At the LAK ΔSCF on r²SCAN geometries level, a Zn atom (with a share of the trapped electrons; neighbours O at 1.95 and 2.01 Å; nearest metal Zn at 2.43 Å; 1.57 Å from the defect) at an O vacancy (charge 0; the missing O was bonded to 1 In, 1 Ga and 2 Zn; nearest metals Zn at 1.6 Å, Zn at 1.6 Å, In at 2.0 Å, Ga at 2.3 Å and Zn at 3.3 Å) in amorphous 2:1:3 indium-gallium-zinc oxide (remark: not checked against measurements; a learned potential made the glass) shows a zinc 2p core-level binding energy minus its mean value in the film without defects of 0.07 eV.